compound  symmetry  method  optical birefringence  refraction index
triclinic Li<sub>4</sub>Al<sub>2</sub>Ti<sub>5</sub>Nb<sub>4</sub>O<sub>25</sub>  P1, No. 1  r2SCAN, of the electrons alone, at long wavelengths  0.127  2.170
tetragonal NaLuF<sub>4</sub>  P4/nbm, No. 125  r2SCAN, of the electrons alone, at long wavelengths  0.063  1.479
monoclinic La<sub>2</sub>GaN<sub>3</sub>  C2/c, No. 15  r2SCANh, of the electrons alone, at long wavelengths  0.144  2.674
triclinic Bi<sub>3</sub>NbO<sub>7</sub>  P-1, No. 2  r2SCANh, of the electrons alone, at long wavelengths  0.061  2.388
orthorhombic ScAsO<sub>4</sub>  Cmcm, No. 63  r2SCAN, of the electrons alone, at long wavelengths  0.071  1.861
monoclinic ZrNbO<sub>3</sub>N  P2<sub>1</sub>/c, No. 14  HSE06, of the electrons alone, at long wavelengths  0.221  2.501
MgAl2GeN4  Pmn21  r2SCAN, of the electrons alone, at long wavelengths  0.044  2.100
monoclinic CsRbSiO<sub>3</sub>  C2/m, No. 12  PBE0, of the electrons alone, at long wavelengths  0.037  1.574
monoclinic NdY<sub>2</sub>Ta<sub>3</sub>O<sub>12</sub>  C2/c, No. 15  r2SCAN, of the electrons alone, at long wavelengths  0.112  2.070
orthorhombic TaO(AsO<sub>4</sub>)  Pnma, No. 62  HSE06, of the electrons alone, at long wavelengths  0.074  1.808
AcScO3  R-3c  r2SCANh, of the electrons alone, at long wavelengths  0.049  2.083
triclinic HfWO<sub>5</sub>  P-1, No. 2  r2SCANh, of the electrons alone, at long wavelengths  0.170  2.164
cubic CaFe<sub>3</sub>Ti<sub>4</sub>O<sub>12</sub>  Im-3, No. 204  HSE06, on the structure from r2SCAN+U, of the electrons alone, at long wavelengths  0.000  2.404
Na2NiC4  C2/m  HSE06, of the electrons alone, at long wavelengths  0.609  2.055
tetragonal ZnWNF<sub>5</sub>  P4, No. 75  r2SCANh, of the electrons alone, at long wavelengths  0.284  1.615
BiCoO(PO4)  P21/c  HSE06, on the structure from r2SCAN+U, of the electrons alone, at long wavelengths  0.058  1.921